{"formula": "AsBiMgO4", "sg": "#8", "xc": "LC-ωPBE", "remark": "doubtful: it includes the strain energy of another functional's geometry", "MgBi2O4–MgAs2O4 mixing energy (C2/m endmembers as reference) [meV atom⁻¹]": 45.53}